| formula | space group | functional | remark | formation energy referenced to the P4/mbm phases of CsCaCl3 and CsCaBr3 [meV atom⁻¹] |
|---|---|---|---|---|
| CsCaBr2Cl | Cmmm, no. 65 | MACE-MPA-0+D3(BJ) (machine-learned potential) | doubtful | 1.059 |